Calculated properties

[DFT (r2SCAN)] Zr5Ca2N8(10-1) surface (#12): E_surf = 1.12 J/m^2